Computed values

Formula & System & Method & Magnetic moment within the Si's atomic spheres (at 67.03 fs) [μB] & Magnetic moment within the Si's atomic spheres (at 84.95 fs) [μB] & Magnetic moment within the Si's atomic spheres (at 104.61 fs) [μB] & Magnetic moment within the Si's atomic spheres (at 130.42 fs) [μB] \\
\hline
bare C54-TiSi2(001) & recoil ejection of Si from the surface, kick 25° from the outward normal at a random open azimuth to the Si atom, which has 4 Si-Ti and 3 Si-Si bonds to the surface and is outermost, 1.57 nm² cell at 0 K, one trajectory after a recoil of 8.072 eV & r²SCAN molecular dynamics & 0.52 & 0.55 & 0.56 & 0.58 \\